Calculated properties

Calculations on Co2LuY3Mg3 (Pm) with OFR2 (remark: doubtful: it includes the strain energy of another functional's geometry) yield an energy of mixing from Mg3Y4Co2 and Mg3Lu4Co2 in the P2/m structure of -1.149 meV/atom.